| formula | system | method | remark | result |
|---|---|---|---|---|
| slab model of the orthorhombic Pca21 HfO2 (001) surface (free-standing, 6 cation layers) | polar axis c, in-plane lattice relaxed, with areas as cut, with 1 × (OH⁻ added on the positive face and H⁺ added on the negative face) per 26 Å² cell | PBEsol on r2SCAN+rVV10 geometries | not checked against measurements; rough, as the bare film leaves this phase | total-energy change per pair of compensating surface charges, relative to the bare film, with H2O consumed (negative if favored) -0.233 eV |
| a free-standing (001) film of 6 cation layers cut from polar orthorhombic (Pca21) Hf0.5Zr0.5O2 | polar axis c, Hf and Zr in alternate planes, with 2 × (O replaced by 2 F) on each face per 26 Å² cell, faces named by its polarization as cut | LDA on r2SCAN+rVV10 geometries | not checked against measurements; the film left that phase as it relaxed, and what it became depends on the search; rough, as the bare film leaves this phase | reaction energy relative to the bare film per O replaced by 2 F, consuming HF and releasing H2O (negative if favorable) -2.880 eV |